Calculated properties

[r²SCAN+rVV10] Ti-substituted Pbca ZrO₂ (antipolar orthorhombic), Ti/(all cations) = 6.25%, epitaxially strained to the (111) plane of the polar phase at +2% biaxial strain, in its own lowest-energy orientation, single Zr₃₀Ti₂O₆₄ SQS (remark: not checked against measurements): energy relative to the polar Pca21 film = 11.6 meV per formula unit
[r²SCAN+rVV10] unsupported (111) nanosheet comprising 5 cationic layers of orthorhombic Pbcn-ZrO₂, indices for (a, b, c) = (5.0, 5.6, 5.2) Å, 4 H₂O(ads) per 48 Å² on each side (remark: not checked against measurements; the Pbcn crystal isn't quite a minimum): effective coordination number in cation layer 1 (counted from the surface, mean of both faces) = 5.7, effective coordination number in cation layer 2 (counted from the surface, mean of both faces) = 5.7, effective coordination number in cation layer 3 (counted from the surface, mean of both faces) = 5.8
[r2SCAN] TiN(001)/a-HfO₂/TiN(001) stack with 5.2 extra O atoms per nm², N atom (bonded to 6 Ti at 2.11 to 2.14 Å; 3.5 Å from the defect's centre; 4.3 Å into the electrode from the electrode's outer plane) at interstitial H (3.2 Å into the electrode from the electrode's outer plane) in a stack (remark: one small model of the interface; the stack has a lower, rebuilt form): Bader charge of N (ground state) = -1.84 e
[transition-state theory on ωB97M-V//r²SCAN+rVV10] (0001) surface of fluorinated α-Al₂O₃, 15.3 F atoms/nm², ligand transfer F* + HBr → Br* + HF, which hands Br to a top Al atom (originally bonded to 3 O and 3 F), 1.37 nm² surface cell (remark: r2SCAN+rVV10 missed its lab check on barriers; a lower path may exist): log10 of the rate of crossing the barrier in s⁻¹ (from the gas at 1 Torr, per free site, 150 °C) = -38.0, log10 of the rate of crossing the barrier in s⁻¹ (from the gas at 1 Torr, per free site, 250 °C) = -30.2, log10 of the rate of crossing the barrier in s⁻¹ (from the gas at 1 Torr, per free site, 350 °C) = -24.8, log10 of the rate constant of crossing the barrier in s⁻¹ (from the adsorbed state, 150 °C) = -30.6
[PBEsol ΔSCF on r²SCAN geometries] cubic Y2O3 (space group Ia-3), Sb on Y's site, charge 0, on the Y site with 6 O at 2.28 Å, atom: Sb with 6 O at 2.14 to 2.52 Å, part of the defect (remark: such values missed their lab check, which had only other elements): core-level Sb 3d binding-energy shift (relative to Sb on Y's site at charge +2) = -1.35 eV
[ωB97M-V//ωB97X-D3(BJ)] gas-phase PtBr₃ fragmenting into PtBr₂ and atomic bromine (remark: not checked against measurements): bond dissociation energy at 0 K = 1.45 eV
[scalar-relativistic r²SCAN] an isolated pair of neutral Rb and Te atoms, lowest electronic state found, positive if the Te end is positive: dipole moment (0.7 Å apart) = -3.32 D, dipole moment (0.8 Å apart) = -3.05 D, dipole moment (0.9 Å apart) = -3.19 D, dipole moment (1 Å apart) = -3.48 D, dipole moment (1.1 Å apart) = -3.69 D, dipole moment (1.2 Å apart) = -3.71 D
[r2SCAN] 4H-SiC, C self-interstitial adjacent to C on the Si site, 4H polytype, charge state +2, point group Cs: bond length C-C (the shortest at the defect) = 1.401 Å, net spin moment = 0 μB
[ωB97M-V//ωB97X-D3(BJ)] gas-phase dissociation Y(EtCp)⁺ (rearranged) → Y + EtCp⁺ (remark: not checked against measurements; an atom's spin-orbit lowering may be too small; a ground state's spin is unsure): dissociation energy at 0 K = 6.62 eV
[r2SCAN] InGaZnO4 (R3m) with Zr on 6.25% of the Zn sites (7.7×10²⁰ cm⁻³), crystal with Ga and Zn in separate layers, periodic array of neutral dopants, at the undoped r2SCAN lattice (remark: not checked against measurements): mean linear lattice strain if the cell were freed = 0.407 %, lattice strain along c if the cell were freed = 0.639 %, lattice strain perpendicular to c if the cell were freed = 0.291 %, linear lattice strain per dopant density = 5.31 Å³, calculated change in the band gap from the dopants' lattice strain alone = -0.053 eV
[rev-vdW-DF2] subsurface N interstitial at the Si-terminated (112) surface of tetragonal MoSi₂, 1.2 N nm⁻², minimum-energy subsurface site no deeper than 2.15 Å: largest displacement of a host atom = 0.65 Å, strain energy of the host lattice = 1.57 eV
[r2SCAN] monoclinic P21/c ZrO₂ co-doped with Lu (6.25%) and Nb (6.25%) on the cation sublattice, unstressed, disorder represented by a single Zr₂₈Lu₂Nb₂O₆₄ quasirandom cell (remark: not checked against measurements): energy relative to the polar Pca21 phase = -46.1 meV per formula unit
[rev-vdW-DF2] Mo(CH3C(CH2)(CH3)N)((CH3)3CN)(N(CH3)2)2 adsorbed on Mo(111): longest C-N bond length within the adsorbate = 1.52 Å
[r2SCAN] amorphous indium gallium zinc oxide with an atomic ratio of In:Ga:Zn = 2:1:1, Zn atom (bonded to 5 O and 1 H; to 5 O without the defect; 1.81 Å from the defect) at interstitial H (charge -1; as H on metal; nearest metals Zn at 1.7 Å, Zn at 1.8 Å, In at 2.1 Å, In at 3.1 Å and In at 3.3 Å) (remark: not checked against measurements; a learned potential made the glass; usually not the lowest form at this charge; without the cell's charged background, about 0.2 eV higher per unit of positive charge; with the core hole its sign may differ): initial-state Zn 1s binding-energy shift (relative to its element's mean in the defect-free film) = -0.06 eV, initial-state Zn 1s binding-energy shift (relative to the same atom without the defect) = -0.21 eV
[optB88-vdW//rev-vdW-DF2] the reaction Ti(NH2)(HI)* → Ti(NH2)* + HI* on N/Ti-terminated TiN(100) (remark: this method puts whole depositions too far uphill): reaction energy (each species adsorbed separately) = 0.65 eV
[ωB97M-V/SMD//B3LYP-D4] Si-Si cleavage by HF₂⁻(aq) in SiGe modeled as the SiH₂(OH)-Si(GeH₃)₃ cluster, 3 additional explicit H₂O, etchant at 1 mol L⁻¹, associative reaction path (remark: this method missed its lab check): Gibbs energy of the reactant complex relative to the separated reactants (25 °C) = 25.1 kJ/mol, Gibbs energy of the first transition state relative to the separated reactants (Si-F forms, 25 °C) = 56.5 kJ/mol, Gibbs energy of the first intermediate relative to the separated reactants (adduct, 25 °C) = 29.7 kJ/mol, Gibbs energy of the second transition state relative to the separated reactants (Si-Si breaks, 25 °C) = 35.6 kJ/mol, Gibbs energy of the second intermediate relative to the separated reactants (with the bond broken and a new group on the center, 25 °C) = 24.8 kJ/mol, Gibbs energy of the third transition state relative to the separated reactants (H transfer, 25 °C) = 34.0 kJ/mol
[r2SCAN] Ti impurity at the hcp Ru (112̄1)[11̄00] symmetric tilt GB, on Ru sites, solute coverage 1.19 atoms/nm²: shortest Ti-Ru distance = 2.54 Å, Bader charge of the Ti solute = 1.45 e, expansion normal to the boundary, relative to the clean one = 0.00 Å
[PBEsol] P on the Ni site at the coincidence interface between NiAl(110) and Ta-terminated TaN(0001) in the WC structure, 1 solute per 1.51 nm², 13:20 surface unit cell match, twist angle 16.1°, TaN strain 1.5% and -0.6% (remark: the same calculation in r2SCAN missed its lab check; an idealized interface, with no sites tried inside the TaN; the conductor would break within itself first): Rice-Wang change in the work of separation per solute atom (negative if embrittling) (solute on the TaN fracture surface) = -1.43 eV
[r²SCAN on r²SCAN+rVV10 geometries] TiO₂ (amorphous), one H2 molecule, deepest energy well in a single cell, centered 2.49 Å from the closest atom of the undisturbed matrix, with a closest contact of 2.33 Å between H and O (remark: not checked against measurements; a learned potential made the glass): solution energy (from the free gas, negative if bound) = 0.15 eV
[r²SCAN on HSE06 geometries] HfO2 (space group Pca21), C on O's site, charge +1, spin 1/2, on the O site with 4 Hf at a mean 2.18 Å, about C1 symmetry, nucleus: O with 3 Hf at 2.04 to 2.22 Å, 2.56 Å from the atom with the most spin (remark: the electron may be partly the host's own): quadrupole coupling eQVzz/h of ¹⁷O = 1.78 MHz, net spin on the atom (in its Voronoi cell) = 0.044 electrons
[CCSD(T)//ωB97X-D3(BJ)] gas-phase F⁺ formation via e⁻ + AuF → Au + F⁺ + 2e⁻ (remark: not checked against measurements): thermochemical threshold energy at 0 K = 20.32 eV
[PBEsol] polar orthorhombic (Pca21) ZrO2 with uncompensated vacancies on 1.56% of the O sites, (001) film at +2% biaxial strain, Zr32O63 cell (remark: not checked against measurements): mean static permittivity (at fixed strain) = 28.9, static permittivity normal to the film (at fixed strain) = 29.4, mean optical permittivity = 5.80, static permittivity along the long axis a (at fixed strain) = 24.3, static permittivity along b (at fixed strain) = 32.9, static permittivity along the polar axis c (at fixed strain) = 29.4
[r²SCAN ΔSCF on r²SCAN+rVV10 geometries] bare C54-TiSi2(001), C atom (bonded to 3 H and C; C-C 1.50 Å) of intact adsorbed acetylacetone (enol), coverage 0.64 per nm² (remark: not checked against measurements; the thin slab distorts; the surface is metastable, as it has a lower form; the hole is probably overscreened in this small cell; a charge-transfer final state, so the main line may lie higher): core-level C 1s binding-energy shift (relative to C bonded to 3 H and C in gaseous Hacac, 1.50 Å from its heavy neighbour, after adding the adsorbate-free surface's work function) = -1.40 eV, final-state (screening) part of the C 1s shift (relative to C bonded to 3 H and C in gaseous Hacac, 1.50 Å from its heavy neighbour, after adding the adsorbate-free surface's work function) = -1.56 eV
[scalar-relativistic PBE0] vanadium–palladium neutral-atom pair in isolation, lowest-energy electronic solution found, vs. two non-interacting atoms (remark: not checked against measurements): interaction energy (0.25 Å apart) = 10798.4 eV, interaction energy (0.3 Å apart) = 7046.6 eV, interaction energy (0.35 Å apart) = 4725.2 eV, interaction energy (0.4 Å apart) = 3300.6 eV, interaction energy (0.45 Å apart) = 2371.9 eV, interaction energy (0.5 Å apart) = 1748.6 eV
[CCSD(T)//ωB97X-D3(BJ)] the gas-phase dissociative electron attachment e⁻ + GeMe(vinyl) → Ge(vinyl) + CH3⁻ (remark: not checked against measurements): thermochemical threshold energy at 0 K = 2.73 eV
[DD-RSH-CAM] h-BN (space group P6₃/mmc), Ba at the B position (remark: this charge state isn't settled): distance from the Ba atom to its nearest neighbour, N (charge +2) = 2.54 Å, displacement of the Ba atom from the lattice site (charge +2) = 1.38 Å, distance from the Ba atom to its nearest neighbour, N (charge +1) = 2.43 Å, displacement of the Ba atom from the lattice site (charge +1) = 1.36 Å, distance from the Ba atom to its nearest neighbour, N (charge 0) = 2.43 Å, displacement of the Ba atom from the lattice site (charge 0) = 1.35 Å
[transition-state theory on rev-vdW-DF2//r²SCAN+rVV10] amorphous WO3 with 4.1 OH per nm² (a model of tungsten's native oxide), reaction RuO4 → RuO4 (which only trades O with the surface, and is left with no bond to it), 1.46 nm² cell, gas at 10 Pa (remark: this method missed its lab check on sticking probabilities; a product has no bond to the surface, and might desorb; one patch of a glass that a learned potential made; the product can fall back, so it assumes a further step that takes 1 s; the saddle covers only part of the step; the saddle may be that of another motion): log10 of the net rate per site in s⁻¹, ignoring competing reactions (150 °C) = -8.5, log10 of the net rate per site in s⁻¹, ignoring competing reactions (250 °C) = -8.8, log10 of the net rate per site in s⁻¹, ignoring competing reactions (350 °C) = -9.3, log10 of the net rate per site in s⁻¹, ignoring competing reactions (450 °C) = -9.6
[HISS + transition-state theory with a kT/h prefactor] a regular Si-O bond near the interface of amorphous ZrO2 on amorphous SiO2, 1.4 Å into the amorphous SiO2 from interface 1, total charge 0, reaction: Si-O + H2 → Si-H + H-O (remark: one path at one site in one model; not checked against measurements): log10 of the zero-point-corrected forward rate per second (at 125 °C) = -41.1, log10 of the zero-point-corrected forward rate per second (at 400 °C) = -18.8
[rev-vdW-DF2] subsurface interstitial H under the Al/Ir-terminated IrAl(110) surface, 2.0 H atoms/nm², most stable site 2.15 to 4.3 Å deep (remark: this method missed its lab check on pure metals): absorption energy (H taken from gaseous ½ H2, negative if exothermic) = 1.29 eV, energy relative to H on the surface = 1.89 eV
[LAK on r²SCAN geometries] amorphous In-Ga-Zn oxide (In:Ga:Zn = 1:3:6), O atom (bonded to 2 Ga and 1 Zn; 3.32 Å from the defect) at an O vacancy holding two H (charge +2; as one H on metal and a hydroxyl; the missing O was bonded to 1 Ga and 3 Zn; nearest metals Ga at 1.7 Å, Zn at 2.0 Å, Zn at 2.1 Å, Zn at 2.4 Å and Ga at 3.3 Å) (remark: such values missed their lab check; a learned potential made the glass; includes a lasting rearrangement of the glass): quadrupole coupling C_Q of ¹⁷O = 5.20 MHz
[ωB97M-V/SMD//B3LYP-D4] second transition state in the aqueous oxidation of the Ge-Si bond of Ge(SiH3)(OH)2-SiH3 (a cluster model of SiGe) by H2O2 with NH3, 3 further explicit waters, etchant at 1 mol/L, its parts already together, multistep oxidation; at this point: Ge-Si breaks: Ge-Si Wiberg bond order (bond to the leaving group) = 0.33, intrinsic atomic orbital charge on the central Ge = 0.54 e, intrinsic atomic orbital charge on the leaving Si = 0.86 e
[LAK on r²SCAN geometries] 3C-SiC (F-43m) at a substitutional Ge doping level of 7.6×10²⁰/cm³ (1.56% of C sites), neutral dopants on a regular lattice, r2SCAN cell of the dopant-free crystal, SOC off (remark: not checked against measurements; the valence band edge is ill-defined): shift on doping of the lowest level into which the valence band edge splits = -0.164 eV, spectral weight of the lowest level into which the valence band edge splits = 68 %, shift on doping of the second-lowest level into which the valence band edge splits = 0.515 eV, spectral weight of the second-lowest level into which the valence band edge splits = 30 %